HSE06+D3 gives GeI3 (R-3) (at 8 GPa) a computed band-gap energy of 2.03 eV. LDA gives AgWP2S6 (P2/c) a density of states within about 0.4 eV of the Fermi energy of 0.160 states/eV per atom. r2SCAN gives BaSrAl4S8 (C222) (+2% (100) biaxial strain) a mean atomic volume of 25.6 Å3/atom. LDA gives Mg2Zn2SSe2Te (Amm2) a CBM effective mass of 0.15 m_e.